Calculated properties

Task: estimate the r²SCAN result for orthorhombic TiAlSi (space group Cmcm) (no spin).
Answer: density 3.83 g/cm³, cohesive energy 4.82 eV/atom and states at Fermi level 0.366 per eV per atom

Task: estimate the r2SCANh result for monoclinic Ba₁₆Mn₇CrO₃₂ (space group C2/m).
Answer: formation energy -2.6 eV per atom

Task: estimate the PBEsol result for DyNi2P2 (space group I4/mmm) (remark: 4f levels left out).
Answer: calculated band gap 0.0 eV

Task: estimate the r²SCAN result for tetragonal Ca₂CdN₂ (space group I4/mmm).
Answer: net magnetic moment 0.0 μB per atom

Task: estimate the r2SCAN+U, scaled to measurement result for cubic Mg₃NF₃ (space group Pm3̄m).
Answer: energy of Mn²⁺'s emission from r2SCAN+U 1.84 eV

Q: What does r2SCAN+U give for monoclinic Sr₇Cu₈SnO₁₆ (space group Cm)?
A: The formation energy is -1.9 eV per atom.

Q: What does r²SCAN give for the (10-11) surface of Ru2Ir5 (space group R-3m)?
A: The surface energy is 2.7 J/m².

Task: estimate the r2SCAN+rVV10 result for the (010) face of orthorhombic Cs₂Cd₃Te₄ (space group Ibam).
Answer: surface energy 0.3 J/m²